Calculated properties

Experiment gives BaS (Fm-3m) a smallest direct gap of 3.94 eV (NaCl structure, 2 K, at X). According to B3LYP, B1 barium monosulfide has a calculated least direct gap of 3.79 eV.